First-principles data

WFeBa2O6 in No. 99 by r2SCAN+U → total magnetic moment per atom 0.00 Bohr magnetons per atom
Mg4Ni2GeO8 in I4/mmm by HSE → total magnetic moment per atom 0.00 Bohr magnetons per atom
CuMg2AlSe4 in Pmn21 by r2SCAN+rVV10 → total magnetic moment per atom 0.00 Bohr magnetons per atom
RbNb3O2N4 in P-1 by r2SCAN+rVV10 → total magnetic moment per atom 0.00 Bohr magnetons per atom
GdCs3I6 in No. 148 by GGA-PBE → total magnetic moment per atom 0.70 Bohr magnetons per atom
RhCoFeMn in No. 216 by r²SCAN → total magnetic moment per atom 2.26 Bohr magnetons per atom
KMgO8 in No. 120 by r²SCAN → total magnetic moment per atom 0.10 Bohr magnetons per atom
RuMn3Y2 in No. 194 by r²SCAN → total magnetic moment per atom 0.00 Bohr magnetons per atom
Na2Ga2As2O in P-6m2 by r²SCAN → total magnetic moment per atom 0.00 Bohr magnetons per atom
GaLiI3 in No. 193 by r2SCAN+rVV10 → total magnetic moment per atom 0.00 Bohr magnetons per atom
LiSiBO4 in No. 82 by r2SCAN+D4 → total magnetic moment per atom 0.00 Bohr magnetons per atom
As in I-43d by GGA-PBE → total magnetic moment per atom 0.00 Bohr magnetons per atom
Zn2P2S6 in No. 12 by r2SCAN+rVV10 → total magnetic moment per atom 0.00 Bohr magnetons per atom
Ti3N3Br2Cl in No. 25 by r2SCAN+D3 → total magnetic moment per atom 0.00 Bohr magnetons per atom
LiNiGa2 in Fm-3m by r²SCAN → total magnetic moment per atom 0.00 Bohr magnetons per atom
MoSeCl3 in C2/m by r2SCAN+rVV10 → total magnetic moment per atom 0.00 Bohr magnetons per atom
K2NaGaAs2 in Ibam by GGA-PBE → total magnetic moment per atom 0.00 Bohr magnetons per atom
Sn2Ru3Nb in No. 164 by GGA-PBE → total magnetic moment per atom 0.09 Bohr magnetons per atom
Be2Pd2Co in No. 139 by r²SCAN → total magnetic moment per atom 0.13 Bohr magnetons per atom
CrCoN2 in No. 33 by r²SCAN → total magnetic moment per atom 0.25 Bohr magnetons per atom
Cr3LiCs2F12 in No. 166 by r2SCAN+U (remark: the magnetic order is undecided) → total magnetic moment per atom 0.50 Bohr magnetons per atom
TaInCa2O6 in No. 14 by r²SCAN → total magnetic moment per atom 0.00 Bohr magnetons per atom
KGe3AsSe5 in No. 1 by r²SCAN → total magnetic moment per atom 0.00 Bohr magnetons per atom
CrMnTe2I in No. 62 by r2SCAN+rVV10 → total magnetic moment per atom 0.00 Bohr magnetons per atom